When the (Ga_Al + C_O) complex in corundum (alumina) (charge state -2) is calculated with r²SCAN (remark: such values missed their lab check, which had only other elements), the initial-state Al 2p binding-energy shift from the perfect crystal (one atom 0.9 Å from the defect's centre) is -1.24 eV, the initial-state Al 2p binding-energy shift from the perfect crystal (one atom 2.2 Å from the defect's centre) is -1.46 eV, the initial-state Al 2p binding-energy shift from the perfect crystal (one atom 2.6 Å from the defect's centre) is -1.38 eV, the initial-state Al 2p binding-energy shift from the perfect crystal (one atom 3.3 Å from the defect's centre) is -1.11 eV and the initial-state Al 2p binding-energy shift from the perfect crystal (one atom 4.2 Å from the defect's centre) is -1.39 eV.